compound  symmetry  system  functional  remark  result
monoclinic ZrO2  -  Cr(Zr), charge -2, spin 2, about C1 symmetry, nucleus: Zr with 7 O at 2.05 to 2.32 Å, 3.52 Å from the atom with the most spin  HSE06  hardly checked against measurements for such a metal; the isotropic part is numerically unsure by about 3 MHz; the isotropic part lacks core polarization  smallest-magnitude principal value of the ⁹¹Zr hyperfine tensor -0.70 MHz; intermediate-magnitude principal value of the ⁹¹Zr hyperfine tensor -0.79 MHz; zirconium-91 principal hyperfine coupling (largest in magnitude) -1.28 MHz
silicon (100) surface (2×1) whose dimers each carry one hydrogen atom and one OH group, with all the groups on the same side of the row  -  C atom (in a molecule with no bond to the surface; bonded to 3 F and C) of intact adsorbed CF3COOH, coverage 0.85 per nm²  r2SCAN+rVV10  the surface is metastable, as it has a lower form; at best metastable, as a reacted form is lower  minimum C–F bond length 1.33 Å; longest C–F bond 1.35 Å; carbon–carbon bond length 1.55 Å; height relative to the topmost heavy atom of the surface before adsorption 2.3 Å
orthorhombic TiSi2  Cmcm  Ta diffusion via vacancies, on Ti's site, paired with a vacancy of Ti, axes a < c < b, rich limits set by the pure elements or spontaneous vacancies, ignoring other compounds  PBEsol on r2SCAN geometries  the same calculation in r2SCAN missed its lab check; an upper bound; diffusion in real samples may be far faster  activation energy of diffusion with equilibrium vacancies, Ti-rich 8.47 eV; activation energy of diffusion with equilibrium vacancies, Si-rich 6.46 eV
a free-standing (100) film of 6 cation layers cut from polar orthorhombic (Pca21) Hf0.5Zr0.5O2  -  polar axis c, Hf and Zr in alternate planes, 1×2 cell, bare, doped with 1 Ca for Hf and 1 O vacancy per 51 Å² cell, dopants in the second cation layer at the face with the lower vacuum level before doping  one-shot HSE06 on r2SCAN+rVV10 orbitals and geometries  not checked against measurements; includes a move of the O vacancy to the surface; the k-mesh can miss a band edge  IP (face with the higher vacuum level prior to doping) 8.36 eV; ionisation energy at the face with the lower vacuum level before doping 8.05 eV; electron affinity of the surface that had the higher vacuum level before doping 2.97 eV; electron affinity at the face with the lower vacuum level before doping 2.67 eV; calculated band-gap energy (counting any surface states) 5.38 eV
second transition state in the aqueous oxidation of the Ge-Si bond of GeH3-SiH3 (a cluster model of SiGe) by H2O2 with HF  -  3 further explicit waters, etchant at 1 mol/L, its parts already together, multistep oxidation; at this point: Ge-O forms, Ge-Si breaks, O-O breaks and 2 H transfers  ωB97M-V/SMD//B3LYP-D4  -  Ge-Si Wiberg bond order (bond to the leaving group) 0.74; central Ge atomic charge (IAO) 0.16 e; charge of the departing Si atom in the intrinsic atomic orbital basis 0.66 e; Wiberg bond index of the forming Ge–O bond 0.15
bare Ru(0001)  -  ordered monolayer of the phosphonic acid C18H39O3P (R-PO(OH)2 → RPO3H* + ½ H2, R = octadecyl), 4.54 molecules per nm², 2 per cell  r2SCAN+rVV10 on rev-vdW-DF2 geometries  not checked against measurements  SAM formation energy per molecule vs the unfunctionalized surface and gas-phase precursor (negative if exothermic) -3.93 eV; substrate workfunction (WF) before SAM deposition 5.16 eV
otherwise hydrogen-terminated Ge(001) 2x1 surface  -  reaction F* + H* → HF(g) (recombinative desorption) at neighbouring atoms of two dimers in one row (Ge-F and Sn-H), 2.56 nm² cell  transition-state theory on rev-vdW-DF2//r2SCAN+rVV10  r2SCAN+rVV10 missed its lab check on barriers  decadic logarithm of the kinetic constant for passing over the barrier, k in s⁻¹, at 300 °C 2.0; decadic logarithm of the kinetic constant for passing over the barrier, k in s⁻¹, at 400 °C 3.6; decadic logarithm of the kinetic constant for passing over the barrier, k in s⁻¹, at 500 °C 4.8
In-Ga-Zn oxide (amorphous, 1:2:1 metal atomic ratio)  -  O atom (bonded to 1 In, 1 Ga and 2 Zn; to 1 In, 1 Ga and 1 Zn without the defect; 3.97 Å from the defect) at interstitial H (charge -1; as H on metal; nearest metals Ga at 1.6 Å, Zn at 2.2 Å, Zn at 2.6 Å, Ga at 3.1 Å and Ga at 3.2 Å)  LAK on r2SCAN geometries  such values missed their lab check; a learned potential made the glass; usually not the lowest form at this charge; includes a lasting rearrangement of the glass  electric quadrupole coupling constant C_Q of the O-17 nucleus 4.54 MHz
sinoite (Si2N2O)  -  Co(Si), net spin 6 μB at charge +1 and 5 μB at charge 0  HSE06  -  donor level (0/+1) above Ev 0.14 eV; donor level (0/+1) below Ec 6.45 eV
alpha-Al2O3  R-3c  V(Al)-Y(Al) complex, charge 0, spin 1/2, about C1 symmetry, nucleus: Y with 7 O at 2.09 to 2.83 Å, part of the defect, 7.11 Å from the atom with the most spin  r2SCAN on HSE06 geometries  a lower, rearranged state exists  spin-up minus spin-down electron count in the atom's Voronoi cell 0.000 electrons
amorphous SiO2 surface with 4.1 OH groups per square nanometer  -  reaction O-H* + (O)2Zr(NEtMe)2* → (O)3Zr(NEtMe)* + HNEtMe (later ligand exchange; following O-H* + Zr(NEtMe)4 → O-Zr(NEtMe)3* + HNEtMe and then O-H* + O-Zr(NEtMe)3* → (O)2Zr(NEtMe)2* + HNEtMe; the grafted Zr is bonded to two O of the surface), 1.45 nm² cell  r2SCAN+rVV10  not checked against measurements; may be largely strain; one patch of a glass that a learned potential made  E(separated products) − E(initial state) 0.27 eV; reaction energy with the products still adsorbed -0.66 eV; energy cost of releasing the product molecule from the surface into the gas phase 0.93 eV
solid Ru(C17H29)(CO)2H (C17H29 has SMILES CC(C)c1c[c-](C(C)C)c(C(C)C)c1C(C)C)  -  molecular crystal, space group C2/c, 4 formula units per primitive cell, an ordered model of a disordered crystal  rev-vdW-DF2  this method missed its lab check on differences between like compounds; this functional's sublimation energies depend on the pseudopotentials  sublimation energy excluding zero-point and thermal contributions 119.8 kJ/mol; latent heat of sublimation at 298 K 115.3 kJ/mol; negative of the intermolecular contribution to the lattice energy (−U_inter) 127.6 kJ/mol; energy of the gas-phase optimised molecule relative to the isolated molecule in its crystal conformation -7.8 kJ/mol
zb-Zn0.67Mg0.33O:Zr with Zr on 2.08% of cation sites and compensating cation vacancies on 2.08%  -  stress-free, one quasi-random Zn30Mg16ZrO48 cell  r2SCAN  not checked against measurements  cell parameter a 4.567 Å
amorphous InGaZnO4 surface with 6.9 OH groups per nm²  -  band of the Ga-O stretch of O bonded to Ga and Si (one mode per cell) at the reacting site after the step O-SiH2(NHtBu)* + H2O → O-SiH2(OH)* + tBuNH2 (earlier: SiH2(NHtBu)2 binds at O-H and loses NHtBu as tBuNH2), 1.2 nm² cell  rev-vdW-DF2  one small patch, and a learned potential made the glass; the product may have lower forms  bond length averaged over the stretching bonds 1.815 Å
THF⁺/Fe(CO)3⁻ ion-pair formation from gas-phase Fe(CO)3(thf) by electron impact, e⁻ + Fe(CO)3(thf) → Fe(CO)3⁻ + THF⁺ + e⁻  -  thf: tetrahydrofuran  r2SCAN-D4//ωB97X-D3(BJ)  not checked against measurements; a ground state's spin is unsure  thermochemical threshold at 0 K 8.14 eV
Hf0.5Zr0.5O2:Ti (Pca2₁, Ti on 12.5% of cation sites)  -  (111) film at -2% biaxial strain, one quasi-random Hf14Zr14Ti4O64 cell, uniform polarization reversal through the tetragonal structure  HSE06 on r2SCAN+rVV10 geometries  not checked against measurements; the tetragonal structure is distorted  energy barrier for polarization reversal 27.1 meV per formula unit